beta-trisilicon tetranitride (P6_3/m, #176), Ti-on-Si substitution next to a C-on-Si substitution, charge +1, C1 symmetry, atom: the defect's C, with 3 N as neighbours / r2SCAN meta-GGA / Einstein wavenumber ν̃_E in the stiffest direction with the remaining atoms held fixed 1114 1/cm / Einstein wavenumber along the intermediate principal axis (all other atoms fixed) 1080 1/cm / Einstein wavenumber along the softest principal axis (all other atoms fixed) 622 1/cm
Si (elemental silicon), interstitial H atom next to substitutional Au, charge -1, C1 but nearly Cs symmetry, atom: the defect's H, with 1 Au as neighbours / r2SCAN meta-GGA / Einstein wavenumber ν̃_E in the stiffest direction with the remaining atoms held fixed 1919 1/cm / Einstein wavenumber along the intermediate principal axis (all other atoms fixed) 464 1/cm / Einstein wavenumber along the softest principal axis (all other atoms fixed) 458 1/cm
low quartz (silicon(IV) oxide), interstitial F atom next to a F-on-O substitution, charge 0, C1 symmetry, atom: the defect's F with the shorter distance to its nearest Si, with 1 Si as neighbours / r2SCAN meta-GGA / Einstein wavenumber ν̃_E in the stiffest direction with the remaining atoms held fixed 748 1/cm / Einstein wavenumber along the intermediate principal axis (all other atoms fixed) 283 1/cm / Einstein wavenumber along the softest principal axis (all other atoms fixed) 248 1/cm
4H-carborundum (P6_3mc, #186), interstitial O atom next to an As-on-Si substitution, 4H polytype, charge +1, C1 symmetry, atom: the defect's O, with 1 C and 2 Si as neighbours / r2SCAN meta-GGA / Einstein wavenumber ν̃_E in the stiffest direction with the remaining atoms held fixed 1077 1/cm / Einstein wavenumber along the intermediate principal axis (all other atoms fixed) 488 1/cm / Einstein wavenumber along the softest principal axis (all other atoms fixed) 252 1/cm